Computed values

r2SCAN+rVV10 gives WRh3As5 (P21/c) a V/N of 16.4 A^3/atom.

DFT (r2SCAN) predicts that BiGaO3 (P1) has a V/N of 13.0 A^3/atom.

r2SCAN+rVV10 predicts that niobium monoselenide (NbSe) (No. 129) has a V/N of 19.2 A^3/atom.

DFT (r2SCAN) gives Ag2SiO3(O2) (C2/m) a V/N of 16.9 A^3/atom.

r2SCAN+U+rVV10 predicts that Ni2SnO5 (P2/c) has a V/N of 10.4 A^3/atom.

r2SCAN+rVV10 predicts that Ga2Ge3Bi5 (No. 166) has a V/N of 30.5 A^3/atom.

DFT (r2SCAN) gives Mg2NbN3 (No. 15) a V/N of 12.3 A^3/atom.

r2SCAN+rVV10 gives PdGeAs2 (No. 60) (spin polarization neglected) a V/N of 19.1 A^3/atom.

DFT (r2SCAN) predicts that Sc3ZrN (No. 8) has a V/N of 19.1 A^3/atom.

r2SCAN+U+rVV10 gives AuVCl6 (No. 14) a V/N of 24.4 A^3/atom.

DFT (r2SCAN) predicts that Sr2Fe3As2O2 (No. 139) has a V/N of 16.9 A^3/atom.

DFT (r2SCAN) predicts that Hf3Cr3Si3H2 (No. 59) has a V/N of 13.3 A^3/atom.

r2SCAN+U+rVV10 gives ZnSbF6 (No. 2) (spin polarization neglected) a V/N of 13.2 A^3/atom.

r2SCAN+rVV10 predicts that RhAu3Sb2 (No. 11) has a V/N of 20.2 A^3/atom.

r2SCAN+U predicts that MnScThO5 (Pc) has a V/N of 12.2 A^3/atom.

DFT (r2SCAN) predicts that CaTaWC (Amm2) (no spin) has a V/N of 19.4 A^3/atom.

DFT (r2SCAN) gives Ni2Pd3 (No. 213) a V/N of 13.4 A^3/atom.

DFT (r2SCAN) gives Y2BeSi2 (No. 25) a V/N of 19.3 A^3/atom.

DFT (r2SCAN) predicts that SrSn2Sb2As4 (No. 164) has a V/N of 27.3 A^3/atom.

r2SCAN+rVV10 predicts that Hf3P2S3 (No. 12) has a V/N of 18.3 A^3/atom.

DFT (r2SCAN) gives BaTiP2 (No. 129) a V/N of 25.6 A^3/atom.

DFT (r2SCAN) gives BeCN2 (No. 36) a V/N of 7.5 A^3/atom.

DFT (r2SCAN) predicts that TiGe2N4 (No. 164) has a V/N of 11.5 A^3/atom.

DFT (r2SCAN) gives Co3NiPdPtCu4 (No. 123) a V/N of 12.0 A^3/atom.